Within HISS, interstitially incorporated C close to where the SiO₂ film meets the 4H-SiC(1-100) substrate (1.0 Å into the amorphous SiO2 from interface 2, bonded to 1 C + 3 Si at charge +2, bonded to 1 C + 2 Si at charge -2) (remark: one site in one model; a metastable level in HSE06; includes a wider rearrangement of the stack; the defect moves or rebonds away from this site; not converged with the cell's size; the same calculation in HSE06 missed its lab check) is found to have a position of the +1/0 charge transition level relative to the valence-band maximum of 4H-SiC of 0.42 eV.